At the r2SCAN+rVV10 level, MoFeSi (space group Pnma, no. 62) shows a volume per atom of 13.0 Å³ per atom.